Task: estimate the r2SCAN result for a near-interfacial Al atom occupying one Si site in a stack of SiO2 on the polar planes of 4H-SiC (3.2 Å inside 4H-SiC from interface 1, SiO2/4H-SiC on the (0001) Si face) (remark: one site in one model; shallow levels aren't counted).
Answer: charge state of lowest formation energy for EF from Ev to Ec of 4H-SiC -1 e

Q: What does HISS give for a substitutional B at the Si dangling-bond site (three C neighbours) near the interface between Al2O3 and 4H-SiC(0001) (0.9 Å inside 4H-SiC from interface 1, Al2O3/4H-SiC on the (0001) Si face) (remark: one site in one model; shallow levels aren't counted)?
A: The charge state of lowest formation energy for EF from Ev to Ec of 4H-SiC is 0.00 e.